Simulation summary

Task: estimate the B2GP-PLYP-D3(BJ)//ωB97X-D3(BJ) result for the gas-phase dissociative ionization e⁻ + TaMeCl2 → TaCl2⁺ + CH3 + 2 e⁻ (remark: not checked against measurements; a ground state's spin is unsure).
Answer: thermodynamic threshold (T = 0 K) 10.72 eV

Q: What does DD-RSH-CAM give for Sn substituting for Mo in molybdenite (MoS2) in P63/mmc, no. 194?
A: The shortest Sn–S bond length, q = 0 is 2.52 Å, the off-centre displacement of the Sn atom at charge 0 is 0.04 Å, the shortest Sn–S bond length, q = -1 is 2.49 Å, the off-centre displacement of the Sn atom at charge -1 is 0.06 Å, the shortest Sn–S bond length, q = -2 is 2.49 Å and the off-centre displacement of the Sn atom at charge -2 is 0.03 Å.

Task: estimate the DFT (r2SCAN) result for Si substituting for Co at the coincidence interface of Si-terminated CoSi2(111) with N-terminated WC-type TaN(0001) (one antisite atom per 0.86 nm², matched at 7:12 surface cells, rotated by 10.9°, TaN strained by -2.2% and -2.2%) (remark: this method missed its lab check; an idealized interface, with no sites tried inside the TaN; a lower structure may exist; the clean interface may be only metastable; the conductor would break within itself first; the fracture surfaces are metastable).
Answer: Rice–Wang cohesion change ΔW_sep per antisite atom on the CoSi2 fracture surface (negative means embrittling, positive means strengthening) -0.43 eV and change in the work of separation per unit area, antisite atom on the CoSi2 fracture surface -0.08 J/m^2

Task: estimate the HSE06 ΔSCF on r2SCAN geometries result for an O atom (neighbours Ga at 1.91 Å (which has 5 O), Ga at 1.92 Å (5 O), Zn at 2.02 Å (5 O); 2.94 Å from the defect) at an O vacancy (charge 0; the missing O was bonded to 2 Ga and 2 Zn; nearest metals Ga at 1.5 Å, Ga at 1.7 Å, Zn at 2.5 Å, Zn at 2.6 Å and Ga at 3.3 Å) in amorphous Ga-Zn-O with Ga:Zn = 5:1 (remark: not checked against measurements; a learned potential made the glass).
Answer: O 1s binding energy relative to the average for oxygen in the defect-free film -0.54 eV

Q: What does DFT (PBEsol) give for perovskite-phase SrTiO3 with Hf occupying 5 of the Ti sites in 8 formula units (one quasi-random cell, stress-free, space group P1, pseudocubic axes a ≤ b ≤ c) (remark: not checked against measurements)?
A: The cell length a is 4.005 Å, the lattice parameter b is 4.009 Å, the c-axis length is 4.014 Å, the volume per formula unit is 64.45 Å³, the mean angle subtended at a shared anion by adjacent octahedral cations is 161.0 deg and the maximum lattice angle deviation from 90° is 0.1 deg.

Task: estimate the r2SCAN+rVV10 result for the reaction OH* + AcOH → OAc* + H2O (AcOH = acetic acid) on amorphous WO3 with 4.1 OH per nm² (a model of tungsten's native oxide) (1.46 nm² cell) (remark: not checked against measurements; one patch of a glass that a learned potential made).
Answer: reaction energy between isolated reactants and isolated products -0.18 eV

Q: What does r2SCAN+rVV10 give for NiCp2 adsorbed on fluorinated α-Al2O3(0001), with 15.3 bridging F per nm² (coverage 0.73 per nm², intact)?
A: The shortest nonbonded distance from H of the adsorbed species to F of the substrate surface is 2.59 Å.

Q: What does DFT (r2SCAN) give for an O atom (bonded to 2 In and 2 Zn; 3.09 Å from the defect) at an O vacancy holding one H (charge -1; as H on metal; the missing O was bonded to 1 In and 2 Zn; nearest metals Zn at 1.9 Å, Zn at 1.9 Å, In at 2.5 Å, Zn at 3.0 Å and Ga at 3.1 Å) in amorphous In-Ga-Zn-O (In:Ga:Zn = 1:1:4) (remark: not checked against measurements; a learned potential made the glass; metals trap two of the electrons, and in HSE06 such forms are almost never as stable as charge +1; includes a lasting rearrangement of the glass; without the cell's charged background, about 0.2 eV higher per unit of positive charge; with the core hole its sign may differ)?
A: The initial-state ΔBE(O 1s) vs. the O mean in the defect-free film is 0.23 eV and the initial-state O 1s core-level binding energy shift relative to the same atom in the defect-free structure is -0.02 eV.

Q: What does harmonic transition-state theory on RPBE//rev-vdW-DF2 give for the reaction CH3CH2OH* → CH3CHOH* + H* on Mo(110) precovered with 5.3 Br per nm² (1.12 nm² cell) (remark: the barrier may be too high, as the path starts above the reactants' lowest state; the layer rearranges into a higher form than its reference, and a lower one may exist; any barrier to entering the layer is left out)?
A: The log10 of the reactive sticking probability at 300 °C, assuming no blocking by the layer is -15.5.

Task: estimate the PBE0-D3(BJ) on r2SCAN+rVV10 geometries result for the reaction Sc-O + H2O → Sc-OH + H-O of one molecule with one Sc-O bond in glassy Sc2O3 (at one 2.11 Å bond picked for a low transition state and for a low product, with the attacked Sc bonded to 6 O, and the leaving O to 4 Sc at angles of 101°, 104° and 113° to the bond) (remark: a learned potential made the glass; the attacked bond doesn't fully break).
Answer: theoretical Eg (Γ point, TS) 5.91 eV and theoretical supercell band gap at Γ in the product state 6.01 eV

Q: What does HSE06-D3(BJ)//r2SCAN+rVV10 give for the reaction O-TaCl4* + H → O-TaCl3* + HCl (ligand's removal by a hydrogen atom; following O-H* + TaCl5 → O-TaCl4* + HCl; the grafted Ta is bonded to one O and one OH of the surface) on OH-terminated α-cristobalite SiO2(101) with 4.9 OH nm⁻² as single silanols (1.63 nm² cell) (remark: not checked against measurements; no other adsorption site was searched)?
A: The E(pre-reaction complex) − E(surface) − E(gas-phase reactant) is -0.03 eV.

Task: estimate the r2SCAN+rVV10 result for a slab model of the orthorhombic Pca21 ZrO2 (111) surface (free-standing, 5 cation layers) (polar axis c, with 1 × (3 O replaced by 2 N) on each face per 46 Å² cell) (remark: the same calculation in HSE06 missed its lab check; it may have no barrier to the lower form; only metastable; the k-mesh can miss a band edge).
Answer: IE from the bulk valence band edge (P⁺ face) 7.19 eV and ionization energy (IE) from the bulk VBM at the face with negative polarization charge 7.03 eV

Q: What does LAK on r2SCAN geometries give for SiGe (F-43m) with Bi on 6.25% of the Ge sites (1.5×10²¹ cm⁻³) (ordered alloy, periodic array of neutral dopants, at the undoped r2SCAN lattice, no spin-orbit coupling) (remark: not checked against measurements)?
A: The free-electron-to-donor ratio n/ND is 1.

Task: estimate the ωB97M-V//ωB97X-D3(BJ) result for gaseous SiCl3I (name: trichloroiodosilane).
Answer: cation relaxation energy (E_relaxed − E_neutral geometry) -0.40 eV

Q: What does scalar-relativistic r2SCAN give for an isolated pair of neutral Li and V atoms (lowest electronic state found)?
A: The energy difference ΔE between the second-lowest and lowest electronic configurations found at a separation of 0.3 Å is 0.08 eV, the energy difference ΔE between the second-lowest and lowest electronic configurations found at a separation of 0.35 Å is 0.24 eV, the energy difference ΔE between the second-lowest and lowest electronic configurations found at a separation of 0.4 Å is 0.69 eV, the energy difference ΔE between the second-lowest and lowest electronic configurations found at a separation of 0.8 Å is 0.96 eV, the energy difference ΔE between the second-lowest and lowest electronic configurations found at a separation of 0.9 Å is 0.47 eV and the energy difference ΔE between the second-lowest and lowest electronic configurations found at a separation of 1 Å is 0.08 eV.

Q: What does RPBE//rev-vdW-DF2 give for EtCp(ads) → cyclo[C(CHCH3)CHCHCHCH](ads) + H(ads) on Rh(211)?
A: The activation barrier relative to the adsorbed reactant is 0.50 eV.

Q: What does HSE06 on r2SCAN geometries give for an O atom (bonded to 1 Ga and 3 Zn at 1.86 to 2.46 Å) in amorphous In-Ga-Zn-O (In:Ga:Zn = 1:3:6) (defect-free, quenched sample 4) (remark: such values missed their lab check; a learned potential made the glass)?
A: The ¹⁷O QCC (C_Q) is -3.19 MHz.

Q: What does ωB97M(2) with measured sublimation enthalpies and rev-vdW-DF2's formation energy of the solid give for the reaction MoF5(g) + 13/2 SiH3Cl(g) → MoSi2(s) + 5/4 SiF4(g) + 13/4 SiCl2(g) + 39/4 H2(g), per MoF5 consumed (remark: the same calculation in ωB97M-V missed its lab check)?
A: The ΔH(298 K) of reaction is -4.17 eV.

Q: What does DFT (r2SCAN) give for In/Gd co-substituted wurtzite AlN with cation-site fractions of 12.5% In and 12.5% Gd (stress-free, one quasi-random Al36In6Gd6N48 cell, single domain) (remark: the same calculation in r2SCAN+rVV10 missed its lab check)?
A: The d33 is 7.8 pm/V, the d31 is -3.4 pm/V, the d15 is -4.4 pm/V and the d33,f of a substrate-clamped film along the c axis is 5.19 pm/V.

Q: What does DFT (r2SCAN) give for Zn/Zr co-substituted wurtzite GaN with cation-site fractions of 16.7% Zn and 16.7% Zr ((0001) film at -2% biaxial strain, one quasi-random Ga32Zn8Zr8N48 cell) (remark: not checked against measurements)?
A: The stiffened longitudinal acoustic velocity along c is 7.25 km/s.

Q: What does DFT (PBEsol) give for interstitial B at the Σ5 (310)[001] symmetric tilt grain boundary in CsCl-type RhAl (one solute atom per 0.84 nm²) (remark: not checked against measurements)?
A: The minimum segregation energy over all sites, referenced to an interstitial site in bulk RhAl (negative = attractive) is -4.69 eV.

Task: estimate the PBEsol on HSE06 geometries result for In substituting for Hf in monoclinic HfO2 in P21/c, no. 14 (charge +1, spin 1, about C1 symmetry, nucleus: In with 7 O at 2.08 to 2.50 Å, part of the defect, 2.21 Å from the atom with the most spin) (remark: a lower, rearranged state exists).
Answer: N↑ − N↓ in the atom's Voronoi cell 0.000 electrons

Q: What does rev-vdW-DF2 give for loss of one H atom from adsorbed CH3CCH to the surface, forming CH3CC* and H*, on Si-terminated Mo5Si3(110)?
A: The breaking C-H bond distance at the TS is 1.53 Å, the TS imaginary mode frequency with a frozen slab (absolute value) is 1001 cm^-1, the net QTAIM charge on the adsorbate in the transition state is -1.35 e and the ZPE difference between transition state and initial state is -0.19 eV.

Q: What does DFT (r2SCAN) give for interstitial H near the interface of fully strained Si0.5Ge0.5 on Si(001) (4.1 Å into the Si from interface 1, bonded to 2 Si at charge +1, bonded to 1 Si at charge -1) (remark: one site in one model; the same calculation in HSE06 missed its lab check)?
A: The (+1/-1) charge transition level above the VBM of Si0.5Ge0.5 is 0.07 eV.